Simulation summary

We ran SOGGA on a neutral Hf vacancy (4-fold site) in Hf5IrGa2 (Fmmm) (32-atom cell, from the pure elements) (remark: doubtful: it includes the strain energy of another functional's geometry) and found that its defect formation energy is 2.48 eV.

When 8H-cadmium iodide (#156) is calculated with DFT (LDA), the computed widest gap near the Fermi level is 2.171 eV and the computed gap between filled and empty levels is 2.171 eV. Measurements on CdI2 (phase not stated) find a band gap of 3.1 eV (bulk).

We ran DFT (r2SCAN) on a neutral platinum vacancy (V_Pt) (next to 10 Ag and 2 Pt) in Ag3Pt2 (#10) (40-atom cell) and found that its density of states within about 0.4 eV of the Fermi level is 0.439 states/eV per atom.

We ran DFT (r2SCAN) on a substitutional lithium impurity at the copper site (Li_Cu) (9-fold site) in Cu4Zr3Ge2 (#157) (1 in 12) and found that its density of states within about 0.4 eV of the Fermi level is 0.368 states/eV per atom.

We ran r2SCAN+SOC on a substitutional arsenic impurity at the palladium site (As_Pd) in B20 AlPd (1 in 16) and found that its density of states within about 0.4 eV of the Fermi level is 0.214 states/eV per atom.

We ran MS1 on a substitutional antimony impurity at the selenium site (Sb_Se) (next to 3 W) in W3TaS4Se4 (#25) (1 in 8) (remark: doubtful: it includes the strain energy of another functional's geometry) and found that its substitution energy is 2.17 eV.

When the (11-20) facet of SnSrS3 (#148) (13.6 Å film) is calculated with hybrid DFT (HSE06), the computed smallest direct gap is 2.321 eV.

We ran DFT (r2SCAN) on the (111) facet of In2Sc6N (#225) (10.3 Å film) and found that its mean distance to the nearest neighbour is 2.415 Å, its distance between the film's outermost nuclei is 7.861 Å and its shortest distance between two atoms is 2.176 Å.

When Tl substituting for Al in YGaAl2 (P4/mmm) (1 in 16) is calculated with r2SCAN+rVV10, the substitution energy is 0.51 eV.

We ran hybrid DFT (HSE06) on Cu2NaKTe2 (#164) and found that its computed widest gap near the Fermi level is 1.603 eV and its computed gap between filled and empty levels is 1.603 eV.

When a substitutional phosphorus impurity at the germanium site (P_Ge) (next to 2 Ge and 2 Si) in Sn3Ge4Si5 (#6) (1 in 8) is calculated with DFT (r2SCAN), the lattice constant a is 7.157 Å, the lattice constant b is 4.090 Å, the lattice constant c is 9.967 Å, the mean distance from the doped site to its 4 nearest neighbours is 2.461 Å and the change in volume per atom is -0.470 %.

We ran hybrid DFT (HSE06) on a substitutional gallium impurity at the mercury site (Ga_Hg) (site 1 of 3) in Hg6CdSeTe6 (#44) (1 in 12) and found that its computed gap between filled and empty levels is 0.000 eV.

When Ir3Se2Te4 (#12) is calculated with N12, the density of states within about 0.2 eV of the Fermi level is 0.183 states/eV per atom.

When AuPtHf2 (#11) is calculated with PET-OMAD-S (machine-learned potential), the bulk modulus is 163 GPa.

We ran DFT (r2SCAN) on Hf5ScRu4Ni2 (I4/mmm) and found that its density of states within about 0.4 eV of the Fermi level is 0.578 states/eV per atom, its highest zone-centre vibration of the computed cell is 280.4 cm⁻¹ and its energy of mixing from Sc3Ru2Ni and Hf3Ru2Ni in the P4/mmm structure is -14.90 meV/atom.

When a substitutional arsenic impurity at the antimony site (As_Sb) in LaMg8Sb6 (#148) (1 in 12) is calculated with hybrid DFT (HSE06) (remark: doubtful: it includes the strain energy of another functional's geometry), the substitution energy is -0.44 eV.

We ran r2SCAN+rVV10 on Ge4Zn2O4Br3Cl (#1) and found that its energy of mixing from Ge2ZnO2Cl2 and Ge2ZnO2Br2 in the C2/m structure is 1.083 meV/atom.

When Ba6Mg7 (R-3m) is calculated with DFT (r2SCAN), the lattice constant a is 6.814 Å and the lattice constant c is 37.94 Å.

We ran r2SCAN+SOC on the (010) facet of In2ZnBa5 (#55) (7.1 Å film) and found that its work function is 2.13 eV.

When a free-standing 2D crystal of PdBr3 (#12) (1 layer) is calculated with r2SCAN+D3(BJ), the energy of formation is -0.41 eV per atom.

We ran HISS on the (100) facet of In2AsSb (#129) (8.5 Å film) and found that its work function is 4.64 eV.

We ran BEEF-vdW on neutral aluminum on the iridium site (Al_Ir) in Al5Rh4Ir (#123) (40-atom cell, from the pure elements) (remark: doubtful: it includes the strain energy of another functional's geometry) and found that its defect formation energy is 2.53 eV.

When the (010) facet of Mo6W3V2Nb (#65) (14.0 Å film) is calculated with DFT (r2SCAN), the mean distance to the nearest neighbour is 2.614 Å, the distance between the film's outermost nuclei is 12.53 Å and the shortest distance between two atoms is 2.435 Å.

We ran HSEsol on AuMoTi2 (#123) and found that its density of states within about 0.2 eV of the Fermi level is 0.626 states/eV per atom and its mean Fermi velocity is 3.983 10⁵ m/s.

We ran MS0 on a neutral antimony vacancy (V_Sb) (site 6 of 6) in Ga7InSb8 (#25) (32-atom cell, from the pure elements) (remark: doubtful: it includes the strain energy of another functional's geometry) and found that its defect formation energy is 3.08 eV.

When SnGa6Cu3Ca3Si2 (#5) is calculated with DFT (r2SCAN), the volume is 18.6 Å³ per atom.

We ran hybrid DFT (HSE06) on AgGdMg (#189) (remark: not the ground state) and found that its net moment is 2.72 μB per atom.

When In3Sc5N8 (#99) is calculated with DFT-PBEsol, the bulk modulus is 199 GPa.

We ran BEEF-vdW on the (001) facet of InRh4Se8 (#216) (15.8 Å film) (remark: doubtful: it includes the strain energy of another functional's geometry) and found that its surface energy is 0.33 J/m².

We ran DFT-PBEsol on a neutral indium vacancy (V_In) (site 3 of 4) in AlIn2PAs2 (#156) (48-atom cell) and found that its computed widest gap near the Fermi level is 0.208 eV and its computed gap between filled and empty levels is 0.000 eV.

We ran r2SCAN+SOC on the (110) facet of InNb3 (#123) (9.6 Å film) (remark: doubtful) and found that its density of states within about 0.2 eV of the Fermi level is 0.917 states/eV per atom.

When a neutral molybdenum vacancy (V_Mo) (next to 3 Se and 3 Te) in MoTaSe2Te2 (#156) (36-atom cell) is calculated with DFT-PBEsol (remark: doubtful), the net spin moment of the cell is 0.000 μB and the largest spin moment on one atom is 0.000 μB.